Calculated properties

1. hydroxylated monoclinic HfO2(-111), with 2.3 terminal OH and 2.3 bridging OH per nm², surface O atom (bonded to Hf, and to Si of the adsorbate; accepting an H bond from O; level with the adsorbate-free surface's top heavy atom) beside the adsorbed product of the step O-SiH2(NEt2)* + H2O → O-SiH2(OH)* + HNEt2 (earlier: SiH2(NEt2)2 binds at O-H and loses NEt2 as HNEt2), coverage 0.76 per nm²: r2SCAN on r2SCAN+rVV10 geometries (remark: the product may have lower forms) O Bader charge (ground state) -1.46 e, O Bader charge (core-hole state, incl. hole charge) -0.84 e
2. antiparallel bilayer of GaSe-type AlSe on SnS2 midway between AbC AccA and AbC BaaB stacking, stacking written from the bottom layer up, anion sites capitalized, lattice mismatch fully accommodated by strain: optB86b-vdW (remark: not checked against measurements) electrostatic potential step Δφ across the slab (vacuum above minus below) 111.7 mV
3. adsorbate-free Cu(111), C atom (bonded to O and Ni) of intact adsorbed Ni(CO)4, adsorbed at an areal density of 1.14/nm²: r2SCAN ΔSCF on r2SCAN+rVV10 geometries (remark: not checked against measurements) C 1s BE shift (adsorbate-free surface WF added, ref. C bound to O and Ni in Ni(CO)4 gas) -2.51 eV, initial-state part of the C 1s shift (relative to C bonded to O and Ni in gaseous Ni(CO)4, after adding the adsorbate-free surface's work function) 0.54 eV, final-state (screening) part of the C 1s shift (relative to C bonded to O and Ni in gaseous Ni(CO)4, after adding the adsorbate-free surface's work function) -3.05 eV
4. In-Ga-Zn oxide (amorphous, 1:4:1 metal atomic ratio), Ga atom (bonded to 4 O; 3.40 Å from the defect) at interstitial H (charge -1; as H on metal; nearest metals Ga at 1.6 Å, Zn at 2.7 Å, Ga at 3.1 Å, Ga at 3.2 Å and Zn at 3.3 Å): LAK on r2SCAN geometries (remark: such values missed their lab check; a learned potential made the glass; usually not the lowest form at this charge) C_Q(⁷¹Ga) -13.9 MHz
5. bare Ru(0001), band of the rock of CH2 bonded to C and three Ru (one mode per cell) at the reacting site before the step ZnEt* → Zn* + Et* (earlier: ZnEt2 dissociates at its bond to Et), 1.0 nm² cell: DFT (PBEsol) (remark: not checked against measurements) absolute IR intensity A per cell (E-field perpendicular to the surface) 0.0 km/mol
6. wurtzite AlN (P63mc), Li on Al's site next to a vacancy of N, charge -2, spin 1/2, about Cs symmetry, nucleus: N with 4 Al at 1.88 to 1.90 Å, 1.9 Å from the atom with the most spin: r2SCAN on HSE06 geometries Voronoi spin population of the atom 0.035 electrons
7. In-Ga-Zn oxide (amorphous, 4:1:1 metal atomic ratio), O atom (bonded to 1 In, 1 Ga and 1 Zn at 1.85 to 2.13 Å), undefected host, quenched structure no. 6: LAK on r2SCAN geometries (remark: such values missed their lab check; a learned potential made the glass) ¹⁷O C_Q 3.96 MHz
8. rutile TiO2 (P42/mnm), Ag atom occupying a Ti lattice site (Ag_Ti), charge -2, spin 1/2, about C2h symmetry, nucleus: Ti with 6 O at 1.85 to 2.00 Å, 3.58 Å from the atom with the most spin, mean of 4 alike: HSE06 hybrid DFT (remark: not checked against measurements) ⁴⁷Ti quadrupolar coupling constant -31.1 MHz, EFG asymmetry (V_xx − V_yy)/V_zz 0.27
9. (2×1)-reconstructed Si(100) surface with each dimer atom capped by one F, N atom (in C2H6N; bonded to 2 C, and to Si of the surface) of reacted Sn(NMe2)4 (split into C6H18FN3Sn (with F from the slab, with no bond to the surface) and C2H6N (on Si)), adsorbed at an areal density of 0.85/nm²: HSE06 ΔSCF on r2SCAN+rVV10 geometries (remark: not checked against measurements; other products may be lower) ΔE_B(N 1s) vs. gas-phase Sn[N(CH3)2]4 (N bonded to 2 C and Sn) 0.63 eV
10. MgO (Fm-3m), C atom occupying an O lattice site (C_O), spin magnetic moments of 0 and 1 μB in charge states +4 and +3, respectively: DD-r2SCAN (remark: it has rearranged away from the named sites; one charge is never the lowest (negative U); an unsure charge correction; such values missed their lab check) luminescence band width at 0 K for capture of a hole by the defect with charge +3 0.60 eV
11. gaseous WOBr2, name: dibromooxotungsten: G0W0@ωB97X-D3(BJ)//ωB97X-D3(BJ) (remark: not checked against measurements; a ground state's spin is unsure) ionization energy of occupied level 7, counted from the highest, degenerate levels grouped 12.1 eV, ionization energy of occupied level 8, counted from the highest, degenerate levels grouped 12.3 eV, ionization energy of occupied level 9, counted from the highest, degenerate levels grouped 13.4 eV, ionization energy of occupied level 10, counted from the highest, degenerate levels grouped 13.9 eV, ionization energy of occupied level 11, counted from the highest, degenerate levels grouped 14.3 eV, ionization energy of occupied level 12, counted from the highest, degenerate levels grouped 14.3 eV
12. intermediate in the aqueous cleavage of the Si-Si bond of SiH2(SiH3)-SiH3 (a cluster model of silicon) by water, 6 further explicit waters, in pure water, direct path with no adduct; at this point: with the bond broken and a new group on the center: B3LYP-D4/C-PCM Si–Si(leaving group) distance 4.121 Å, new-bond length d(Si–O) 1.669 Å, entering group–reaction centre–leaving group bond angle 44 degrees
13. Co(CH2CHCH)(CO)3 adsorbed on Co/Si-terminated CoSi2(110): rev-vdW-DF2 longest C-C bond length in the adsorbate 1.52 Å, longest C–O bond in the adsorbed species 1.28 Å
14. α-cristobalite SiO2(101) with 4.9 single silanols per nm², band of the bend of OH bonded to Hf and Si (one mode per cell) at the reacting site before the step O-HfCl3* + O → O-HfOCl2* + Cl (earlier: HfCl4 binds at O-H and loses Cl as HCl), 1.6 nm² cell: rev-vdW-DF2 (remark: such values missed their lab check in r2SCAN+rVV10) harmonic frequency 1124 1/cm
15. tetragonal GeO2, Hg atom occupying a Ge lattice site (Hg_Ge), most stable geometry for each charge state: HSE06 hybrid DFT (remark: the supercell may bias an open shell's anisotropy; not checked against measurements) slope of the defect formation energy versus biaxial strain in the (001) plane (tensile positive) for charge state 0 -164 meV/%, slope of defect formation energy vs. axial tensile strain, uniaxial stress in the [100] direction, q = 0 -45 meV/%
16. one additional Ni atom in an amorphous SiO2 network carrying one OH group per six Si atoms, q = -1, midgap Fermi level, mean over the most stable site in each supercell: HSE06 on r2SCAN geometries (remark: not checked against measurements; the glass is a bond-switching model; the glass settled further in some cells) solution energy (atomic Ni reference) 0.44 eV